{"formula": "Hf2Co2Pt", "sg": "P4/mbm", "xc": "r2SCAN", "field gradient Vzz (Pt) [×10²¹ V/m²]": 32.3, "field gradient's asymmetry (Pt)": 0.00}
{"formula": "Ni (001)/orthorhombic perovskite-structured LaInO3 (010) interface", "xc": "r2SCAN+rVV10 with HSE06 band edges", "electron barrier [eV]": 2.11}